formula  system  functional  remark  net spin on the atom (in its Voronoi cell) [electrons]  net s spin on the atom (in its PAW sphere) [electrons]  net p spin on the atom (in its PAW sphere) [electrons]  net d spin on the atom (in its PAW sphere) [electrons]
diamond cubic Si  Pt substitutional (Pt_Si), charge -1, spin 1/2, about C1 symmetry, nucleus: Si with 1 Pt at 2.31 Å and 3 Si at 2.31 to 2.41 Å, 2.31 Å from the atom with the most spin  HSE06  not the lowest state that a search found; the ground state is unsure  -0.001  -0.004  -0.011  0.006